Computed values

Q: What does r2SCAN give for FeV2S4 (space group C2/m)?
A: The net magnetic moment μ is 0.00 μB/atom.